DFT results

Formula	Case	Functional	Remark	out-of-plane IR intensity per cell [km/mol]
α-cristobalite SiO₂(101) with a single-silanol density of 4.9 nm⁻²	band of the antisymmetric Mo-Cl stretch of Cl bonded to Mo (one mode per cell) at the reacting site before the step O-MoCl4* + N2H4 → O-MoCl3(NHNH2)* + HCl (earlier: MoCl5 binds at O-H and loses Cl as HCl), 1.6 nm² surface cell	r2SCAN+rVV10	not checked against measurements	0.4